| formula | space group | case | functional | result |
|---|---|---|---|---|
| C2H6Mg | No. 14 | - | rVV10 | E_form -0.16 eV per atom |
| Mo4Co3Ir | No. 25 | under 2 GPa pressure | r²SCAN | density of electronic states g(E) within roughly 0.2 eV on either side of the Fermi level 0.892 states/eV per atom |